Calculated properties

RPBE on rescaled rev-vdW-DF2 geometries gives S_W in WSi₂(112) (tetragonal, Si-terminated, site depth 1.2 Å) (S relaxes off the site) (remark: the same calculation in rev-vdW-DF2 missed its lab check on pure metals; metastable, as the impurity lies over 1 eV lower away from the site) a substitution energy of S for W (S referenced to gas-phase H₂S minus H₂, W to solid W) of 2.69 eV and an energy of segregation from the corresponding site 5.1 Å deep to this site (negative if favorable) of -1.92 eV.

PBEsol on r2SCAN+rVV10 geometries predicts that the 180° domain wall on (11-20) in wurtzite Zn0.833Cd0.167O (the armchair inversion boundary, one random arrangement of 240 sites) (remark: not checked against measurements) has a domain-wall energy of 170 mJ/m² and a mean energy barrier for one-step propagation of a planar domain wall of 129 mJ/m².

optB88-vdW//rev-vdW-DF2 gives CHCHC adsorbed on Rh(211) already carrying 5.6 O adatoms per square nanometre (1.07 nm² cell) (remark: the same calculation in rev-vdW-DF2 missed its lab check on clean surfaces; the search may have missed a lower arrangement of the layer) a formation energy relative to CH₄(g) and H₂(g) of 3.28 eV and a change in adsorbate binding energy from the clean surface (positive = weakened, negative = strengthened) of 0.79 eV.

r2SCAN with HSE06 band edges + a polaron self-interaction correction gives Fᵢ in IGZO (ZnInGaO₄) [R3m, #160] (remark: a lower state may be missing; the host's gap may be too narrow) a transition level ε(-/0) measured from the VBM of 1.04 eV and a transition level ε(-/0) measured down from the CBM of 1.99 eV.

DFT-HSE06 predicts that V(Ga) in beta-gallium sesquioxide (charge -2, spin 1/2, on the Ga site with 4 O at a mean 1.84 Å, about Cs symmetry) (remark: the state is in doubt) has an integrated spin density summed over all Ga sites of -0.02 electrons and an integrated spin density summed over all O sites of 1.02 electrons.

RPBE//rev-vdW-DF2 predicts that the elementary step HCN* → CN* + H* on the Al-terminated (110) surface of γ-TiAl has an activation energy from the adsorbed reactant of 1.08 eV and a transition-state energy relative to the gas-phase reactant of -0.57 eV.

optB88-vdW//rev-vdW-DF2 gives SiH₂N(C(CH₃)(NCH(CH₃)₂))(CH(CH₃)₂)* → iPr-amd* + SiH₂* on the Si-terminated NiSi₂(111) surface (iPr-amd: N,N'-diisopropylacetamidinate) (remark: not checked against measurements) a reaction energy with each species adsorbed separately of 0.10 eV.

DFT-r2SCAN gives a Zn atom (bonded to 5 O; to 4 O without the defect; 2.67 Å from the defect) at interstitial H (charge -1; as a hydroxyl; nearest metals Ga at 2.4 Å, Zn at 2.7 Å, Ga at 2.9 Å, In at 3.1 Å and In at 3.2 Å) in a-InGaZnO (In:Ga:Zn = 1:3:2) (remark: such values missed their lab check; a learned potential made the glass; metals trap two of the electrons, and in HSE06 such forms are almost never as stable as charge +1; includes a lasting rearrangement of the glass) a ⁶⁷Zn C_Q of 19.4 MHz and an electric field gradient asymmetry parameter of 0.88.

r2SCAN with HSE06 band edges gives interstitial As in diamond cubic Si [Fd-3m] (remark: a lower state may be missing) a maximum stable charge state, q_max of 1 e and a minimum stable charge state of -1 e.

r2SCAN+rVV10//rev-vdW-DF2 predicts that cyclo[C(CCH)CCHCHCH]* + * → cyclo[C(CC)CCHCHCH]* + H* on NiAl(110) (Al/Ni-terminated) (remark: the same calculation in rev-vdW-DF2 missed its lab check) has an activation energy from the adsorbed reactant of 1.04 eV.

harmonic transition-state theory on optB88-vdW//rev-vdW-DF2 gives the reaction AlH(Me-amd)* → AlH* + Me-amd* on Ir(111) (Me-amd: N,N'-dimethylacetamidinate) (remark: the same calculation in rev-vdW-DF2 missed its lab check on barriers) a log10(k_rev/s⁻¹) at 300 °C, per site at unit coverages of 10.8.

HSE06 (partly with r2SCAN force constants) + T-matrix and Boltzmann transport gives O on C's site in 4H-SiC [P63mc] (4H polytype, hexagonal (h) C site, charge +1, 1 unpaired electron, no free-carrier scattering, 1e20 defects/cm³, averaged over directions) (remark: the same calculation in r2SCAN missed its lab check on dopants that give free carriers; leaves out scattering by the defect's spin or reorientation; from a small supercell, whose images affect the defect strongly) a LTC at 300 K with the defect modelled solely by its mass difference ΔM of 467 W m⁻¹ K⁻¹.

ωB97M-V//ωB97X-D3(BJ) gives gaseous WCp2H2 (name: bis(cyclopentadienyl)dihydridotungsten) (remark: not checked against measurements) a vertical ionization energy of 6.17 eV and an adiabatic IE of 6.03 eV.

DFT (LDA) gives a CuInP2S6-type monolayer of CuInP2S6 at the transition state of uniform reversal with its dipole opposite to the polar form's (the polar form is taken with its dipole pointing up, in an applied vertical field D/ε0, positive upward, atoms held fixed) (remark: not checked against measurements) an energy relative to its polar form at 2 V/nm of 228.39 meV per 10-atom cell.

transition-state theory on ωB97M-V//r2SCAN+rVV10 gives the reaction O-SiH3* + H2O → O-SiH2(OH)* + H2 (co-reactant's ligand exchange; following O-H* + SiH3(NiPr2) → O-SiH3* + HNiPr2; the grafted Si is bonded to one O of the surface) on α-cristobalite SiO₂(101) with 4.9 Q3 silanols (single Si-OH) per nm² (1.63 nm² cell) (remark: r2SCAN+rVV10 missed its lab check on barriers) a log10 of the reaction rate per free site in s⁻¹ from the gas at 1 Torr and 100 °C of -10.8, a log10 of the reaction rate per free site in s⁻¹ from the gas at 1 Torr and 200 °C of -8.6, a log10 of the reaction rate per free site in s⁻¹ from the gas at 1 Torr and 300 °C of -7.2, a log10 of the reaction rate per free site in s⁻¹ from the gas at 1 Torr and 400 °C of -6.2, a log10(k/s⁻¹) from the adsorbed state at 100 °C of -7.7 and a log10(k/s⁻¹) from the adsorbed state at 200 °C of -3.9.

DFT-r2SCAN predicts that Mo substituting for Ni at the (110) twin boundary in MnP-type NiSi (most stable site, one solute atom per 0.68 nm²) has a shortest Mo–Si interatomic distance involving the solute of 2.38 Å, a shortest Mo–Ni interatomic distance involving the solute of 2.62 Å, a Bader charge of the Mo solute of 0.22 e and a Voronoi volume of the Mo solute of 12.6 Å^3.